DFT results

Rb2LiGa3F12 in R-3m by DFT-r2SCAN → electron effective mass mn* (density of states) 0.56 m_e, Nc at room temperature 1.1e+19 cm^-3, energy separation between the two lowest conduction bands 3.35 eV, mh* 9.9 m_e, valence band DOS mass 16 m_e, effective density of states for holes at room temperature 1.7e+21 cm^-3
Cs2K4Zn2O5 in C2/m by DFT-r2SCAN → electron effective mass mn* (density of states) 0.45 m_e, Nc at room temperature 7.5e+18 cm^-3, energy separation between the two lowest conduction bands 1.55 eV, mh* 32 m_e, valence band DOS mass 22 m_e, effective density of states for holes at room temperature 2.6e+21 cm^-3
Ti3SBr6Cl in P3m1, trigonal by r2SCAN+U+rVV10 → electron effective mass mn* (density of states) 6.9 m_e, Nc at room temperature 4.6e+20 cm^-3, energy of the next same-spin conduction band above the lowest conduction band 0.09 eV, mh* 17 m_e, valence band DOS mass 14 m_e, effective density of states for holes at room temperature 1.4e+21 cm^-3
ThScI6 in P-31m, trigonal by r2SCAN+rVV10 → electron effective mass mn* (density of states) 3.5 m_e, Nc at room temperature 1.6e+20 cm^-3, energy of the next same-spin conduction band above the lowest conduction band 0.34 eV, mh* 4.5 m_e, valence band DOS mass 7.1 m_e, effective density of states for holes at room temperature 4.7e+20 cm^-3
Mn2TlBr6 in P-31m, trigonal by r2SCAN+U+rVV10 → electron effective mass mn* (density of states) 0.50 m_e, Nc at room temperature 8.8e+18 cm^-3, energy of the next same-spin conduction band above the lowest conduction band 0.03 eV, mh* 1.6 m_e, valence band DOS mass 4.4 m_e, effective density of states for holes at room temperature 2.3e+20 cm^-3
Nb3TeBr4Cl3 in P3m1, trigonal by r2SCAN+rVV10 → electron effective mass mn* (density of states) 5.5 m_e, Nc at room temperature 3.2e+20 cm^-3, energy separation between the two lowest conduction bands 0.63 eV, mh* 9.1 m_e, valence band DOS mass 11 m_e, effective density of states for holes at room temperature 9.3e+20 cm^-3
Mn2AgTl3Cl8 in P-3m1, trigonal by r2SCAN+U+rVV10 → electron effective mass mn* (density of states) 3.5 m_e, Nc at room temperature 1.6e+20 cm^-3, energy of the next same-spin conduction band above the lowest conduction band 0.03 eV, mh* 3.0 m_e, valence band DOS mass 4.9 m_e, effective density of states for holes at room temperature 2.7e+20 cm^-3
thiospinel Co2ZnS4 by DFT-r2SCAN → electron effective mass mn* (density of states) 3.5 m_e, Nc at room temperature 1.7e+20 cm^-3, energy separation between the two lowest conduction bands 0.00 eV, mh* 3.3 m_e, valence band DOS mass 15 m_e, effective density of states for holes at room temperature 1.5e+21 cm^-3
SnU2Ba3S9 in P-3m1, trigonal by r2SCAN+rVV10 → electron effective mass mn* (density of states) 13 m_e, Nc at room temperature 1.2e+21 cm^-3, energy of the next same-spin conduction band above the lowest conduction band 0.00 eV, mh* 6.9 m_e, valence band DOS mass 9.5 m_e, effective density of states for holes at room temperature 7.3e+20 cm^-3
SnCaK2Te4 in I-42m, tetragonal by r2SCAN+rVV10 → electron effective mass mn* (density of states) 0.42 m_e, Nc at room temperature 6.7e+18 cm^-3, energy separation between the two lowest conduction bands 1.57 eV, mh* 1.0 m_e, valence band DOS mass 1.9 m_e, effective density of states for holes at room temperature 6.5e+19 cm^-3
C4H10Cl2S2Zn in P21/c, monoclinic by r2SCAN+rVV10 → electron effective mass mn* (density of states) 5.7 m_e, Nc at room temperature 3.4e+20 cm^-3, energy separation between the two lowest conduction bands 0.00 eV, mh* 5.0 m_e, valence band DOS mass 6.6 m_e, effective density of states for holes at room temperature 4.2e+20 cm^-3
C8H11N4NaO8 in P-1, triclinic by r2SCAN+rVV10 → electron effective mass mn* (density of states) 9.9 m_e, Nc at room temperature 7.8e+20 cm^-3, energy separation between the two lowest conduction bands 0.11 eV, mh* 21 m_e, valence band DOS mass 12 m_e, effective density of states for holes at room temperature 1e+21 cm^-3
BaCaMnS3 in Pnma by DFT-r2SCAN → electron effective mass mn* (density of states) 0.74 m_e, Nc at room temperature 1.6e+19 cm^-3, energy of the next same-spin conduction band above the lowest conduction band 0.04 eV, mh* 4.9 m_e, valence band DOS mass 4.7 m_e, effective density of states for holes at room temperature 2.6e+20 cm^-3
SrCa2P2O8 in R-3m, rhombohedral by DFT-r2SCAN → electron effective mass mn* (density of states) 2.9 m_e, Nc at room temperature 1.3e+20 cm^-3, energy separation between the two lowest conduction bands 0.00 eV, mh* 3.3 m_e, valence band DOS mass 6.2 m_e, effective density of states for holes at room temperature 3.9e+20 cm^-3
CdSrBaSb2 in Cmc21, orthorhombic by r2SCAN+rVV10 → electron effective mass mn* (density of states) 0.42 m_e, Nc at room temperature 6.8e+18 cm^-3, energy separation between the two lowest conduction bands 0.99 eV, mh* 0.44 m_e, valence band DOS mass 0.63 m_e, effective density of states for holes at room temperature 1.2e+19 cm^-3
Ni2Te3O8 in C2/c, monoclinic by r2SCAN+U → electron effective mass mn* (density of states) 4.7 m_e, Nc at room temperature 2.6e+20 cm^-3, energy of the next same-spin conduction band above the lowest conduction band 0.00 eV, mh* 4.6 m_e, valence band DOS mass 3.7 m_e, effective density of states for holes at room temperature 1.8e+20 cm^-3
C6H15NO4 in P-3, trigonal by r2SCAN+rVV10 → electron effective mass mn* (density of states) 1.6 m_e, Nc at room temperature 5e+19 cm^-3, energy separation between the two lowest conduction bands 0.14 eV, mh* 8.8 m_e, valence band DOS mass 12 m_e, effective density of states for holes at room temperature 1.1e+21 cm^-3
NbCuTl2S4 in Fddd, orthorhombic by r2SCAN+rVV10 → electron effective mass mn* (density of states) 1.3 m_e, Nc at room temperature 3.7e+19 cm^-3, energy separation between the two lowest conduction bands 0.12 eV, mh* 1.1 m_e, valence band DOS mass 2.4 m_e, effective density of states for holes at room temperature 9.2e+19 cm^-3
Cd3PbCl8 in R-3m, rhombohedral by r2SCAN+rVV10 → electron effective mass mn* (density of states) 0.46 m_e, Nc at room temperature 7.8e+18 cm^-3, energy separation between the two lowest conduction bands 0.88 eV, mh* 2.4 m_e, valence band DOS mass 8.8 m_e, effective density of states for holes at room temperature 6.6e+20 cm^-3
VOF in C2, monoclinic by r2SCAN+U → electron effective mass mn* (density of states) 6.0 m_e, Nc at room temperature 3.7e+20 cm^-3, energy of the next same-spin conduction band above the lowest conduction band 0.00 eV, energy offset to the CBM of the other spin channel 1.43 eV, mh* 13 m_e, valence band DOS mass 6.9 m_e
C30H40S8 in P-1, triclinic by r2SCAN+rVV10 → electron effective mass mn* (density of states) 6.0 m_e, Nc at room temperature 3.7e+20 cm^-3, energy separation between the two lowest conduction bands 1.36 eV, mh* 4.2 m_e, valence band DOS mass 4.2 m_e, effective density of states for holes at room temperature 2.2e+20 cm^-3
AcSI in R-3m by r2SCAN+rVV10 → electron effective mass mn* (density of states) 3.6 m_e, Nc at room temperature 1.7e+20 cm^-3, energy separation between the two lowest conduction bands 0.95 eV, mh* 1.4 m_e, valence band DOS mass 1.4 m_e, effective density of states for holes at room temperature 4.3e+19 cm^-3
GaIrTaLi in F-43m, cubic by DFT-r2SCAN → electron effective mass mn* (density of states) 0.84 m_e, Nc at room temperature 1.9e+19 cm^-3, energy separation between the two lowest conduction bands 0.86 eV, mh* 0.36 m_e, valence band DOS mass 1.2 m_e, effective density of states for holes at room temperature 3.2e+19 cm^-3
SiH2Br2 in Fdd2, orthorhombic by r2SCAN+rVV10 → electron effective mass mn* (density of states) 1.1 m_e, Nc at room temperature 2.7e+19 cm^-3, energy separation between the two lowest conduction bands 0.15 eV, mh* 2.9 m_e, valence band DOS mass 4.2 m_e, effective density of states for holes at room temperature 2.2e+20 cm^-3
FeLi2P2O7 in C2/c, monoclinic by r2SCAN+U → electron effective mass mn* (density of states) 35 m_e, Nc at room temperature 5.1e+21 cm^-3, energy of the next same-spin conduction band above the lowest conduction band 0.75 eV, valence band DOS mass 27 m_e, effective density of states for holes at room temperature 3.5e+21 cm^-3, energy separation to the next valence band of the same spin 0.61 eV
MoGaSrO5 in C2/c, monoclinic by r2SCAN+U → electron effective mass mn* (density of states) 3.3 m_e, Nc at room temperature 1.5e+20 cm^-3, energy of the next same-spin conduction band above the lowest conduction band 0.04 eV, mh* 2.7 m_e, valence band DOS mass 8.7 m_e, effective density of states for holes at room temperature 6.5e+20 cm^-3
C8H6Br2O4 in P21/c, monoclinic by r2SCAN+rVV10 → electron effective mass mn* (density of states) 8.8 m_e, Nc at room temperature 6.5e+20 cm^-3, energy separation between the two lowest conduction bands 0.00 eV, mh* 3.7 m_e, valence band DOS mass 3.5 m_e, effective density of states for holes at room temperature 1.7e+20 cm^-3
VAgNa4Cl8 in Cmmm, orthorhombic by r2SCAN+U+rVV10 → electron effective mass mn* (density of states) 10 m_e, Nc at room temperature 7.9e+20 cm^-3, energy of the next same-spin conduction band above the lowest conduction band 1.20 eV, mh* 2.5 m_e, valence band DOS mass 5.7 m_e, effective density of states for holes at room temperature 3.4e+20 cm^-3
CdInCrS4 in Imma by DFT-r2SCAN → electron effective mass mn* (density of states) 1.5 m_e, Nc at room temperature 4.6e+19 cm^-3, energy of the next same-spin conduction band above the lowest conduction band 0.00 eV, mh* 1.5 m_e, valence band DOS mass 2.8 m_e, effective density of states for holes at room temperature 1.2e+20 cm^-3
BOS in P1, triclinic by r2SCAN+rVV10 → electron effective mass mn* (density of states) 3.8 m_e, Nc at room temperature 1.8e+20 cm^-3, energy separation between the two lowest conduction bands 2.63 eV, mh* 0.91 m_e, valence band DOS mass 0.97 m_e, effective density of states for holes at room temperature 2.4e+19 cm^-3
C8H24AsGaSi2 in P-1, triclinic by r2SCAN+rVV10 → electron effective mass mn* (density of states) 0.52 m_e, Nc at room temperature 9.4e+18 cm^-3, energy separation between the two lowest conduction bands 0.27 eV, mh* 16 m_e, valence band DOS mass 9.0 m_e, effective density of states for holes at room temperature 6.8e+20 cm^-3
Na2FeU2(C2O4)6·4H2O in P-1 by r2SCAN+U → electron effective mass mn* (density of states) 13 m_e, Nc at room temperature 1.2e+21 cm^-3, energy of the next same-spin conduction band above the lowest conduction band 0.00 eV, energy offset to the CBM of the other spin channel 0.82 eV, valence band DOS mass 13 m_e, effective density of states for holes at room temperature 1.2e+21 cm^-3